Calculated properties

formula & symmetry & system & theory & remark & result \\
\hline
Bi$_2$Zn$_4$CsAs & No. 123 & - & r2SCAN & doubtful: the cell is unstable against strain in DFT & elastic constant C44 16.60 GPa; Poisson's ratio (Hill average) 0.317; longitudinal speed of sound in a polycrystal 2.605 km/s; transverse speed of sound in a polycrystal 1.349 km/s; elastic Debye temperature 149.2 K \\
Cd$_7$Se$_6$Te & R3m & - & MACE-MPA-0 (machine-learned potential) & - & formation energy -0.61 eV/atom \\
BaCdAsF & P4/nmm & -1.5% strain applied along the [001] axis & LDA & - & mean electron effective mass 0.23 m_e \\
C$_6$H$_5$BrN$_2$ & P$\bar{1}$ & pressurized to 4 GPa & HSE06+D3 & - & density 2.194 g/cm³; mean distance to the nearest neighbour 1.180 Å; shortest distance from Br to its first shell of neighbours 2.111 Å; longest distance from Br to its first shell of neighbours 2.111 Å; change in volume -20.01 % \\
ZrCo5 & F-43m & -2.4% uniaxial strain along [111] & HSE06 & - & calculated band gap 0.00 eV \\
Ta$_3$Nb$_2$Rh & P4/mmm & (001) in-plane biaxial strain of -1.5% & GAM & - & calculated band gap 0.00 eV \\
MgCdCu3Al & P63mc & - & PBEsol & - & volume 14.4 Å³/atom \\
CaK2Se2 & P-3m1 & - & PET-OMAD-S (machine-learned potential) & - & shear modulus (Hill average) 10.78 GPa; Young's modulus (Hill average) 27.81 GPa; elastic constant C11 38.19 GPa; elastic constant C12 19.08 GPa; elastic constant C13 16.00 GPa; elastic constant C33 25.58 GPa \\
SnGe & C2/m & (001) in-plane biaxial strain of +1.6% & GFN1-xTB (tight binding) & - & energy relative to the unstrained cell 4.247 meV/atom; mean in-plane stress, positive in tension 1.459 GPa \\
Au$_4$Ni$_3$ & Cm & in the Rh$_4$Ni$_3$ lattice & PBEsol & - & mean distance to the nearest neighbour 2.488 Å; mean distance from the Au site to its 12 nearest neighbours 2.609 Å \\
TaMoRuCo$_4$Rh & Amm2 & +1.5% strain applied along the [100] axis & MACE-MPA-0 (machine-learned potential) & - & energy relative to the unstrained cell 3.078 meV/atom; uniaxial stress, positive in tension 5.067 GPa \\
Zr$_2$PdMn$_3$Al$_2$ & P3m1 & (10$\bar{1}$0) in-plane biaxial strain of +0.8% & r2SCAN & - & net magnetic moment 1.26 μB/atom \\